Calculated properties

2D NbOI2 (monolayer, NbOI2 prototype), at +4% strain along the metal-oxygen chain axis with the other axis held, uniform polarization reversal at fixed lattice by HSE06 on r2SCAN+rVV10 geometries (remark: not checked against measurements; not at this method's own saddle) -> energy barrier for polarization switching 247.11 meV per 8-atom cell